First-principles data

reaction RhCp(CO)2(g) + 23/6 O3(g) → Rh(s) + 2/3 CpH(g) + 5/3 CO2(g) + 2 CO(g) + 23/6 O2(g) + 1/2 H2O(g) by r2SCAN+rVV10//rev-vdW-DF2 (remark: this method missed its lab check, putting depositions too far uphill) -> reaction energy (electronic) -13.36 eV, free energy of reaction, ΔG<sub>r</sub>, at 200 °C and a partial pressure of 1 bar for each gas -15.99 eV, free energy of reaction, ΔG<sub>r</sub>, at 300 °C and a partial pressure of 1 bar for each gas -16.53 eV, free energy of reaction, ΔG<sub>r</sub>, at 400 °C and a partial pressure of 1 bar for each gas -17.06 eV
aqueous half-reaction [Ce(H2O)9]⁴⁺ + e⁻ ⇌ [Ce(H2O)8]³⁺ + H2O by ωB97M-V/SMD//B3LYP-D4 with 12 explicit outer waters (remark: the method's mean absolute error on like measurements is 0.19 V) -> standard reduction potential on the SHE scale 2.06 V